First-principles data

compound & symmetry & functional & result \\
\hline
Hg2O4Si & Fddd & r²SCAN+rVV10 & m_e* (DOS) 0.47 m₀; conduction band effective density of states N_c at room temperature 8.1e+18 per cm³; gap to the next-higher conduction band 2.56 eV; hole effective mass 2.0 m₀; valence-band density-of-states effective mass 2.3 m₀; VB effective density of states at room temperature 9e+19 per cm³ \\
HfInNiPd & F-43m & r2SCAN & wavelength of the dip in R(λ) 480 nm; minimum reflectance of the dip 37 % \\
NbO(AsO4) & Pna21 & r2SCAN & second-order elastic constant C11 175 GPa; second-order elastic constant C12 37.0 GPa; second-order elastic constant C13 20.3 GPa; second-order elastic constant C22 98.1 GPa; second-order elastic constant C23 15.3 GPa; second-order elastic constant C33 105 GPa \\
CrFeNi2 & P4/mmm & r2SCAN & net spin moment 0.00 Bohr magnetons per atom \\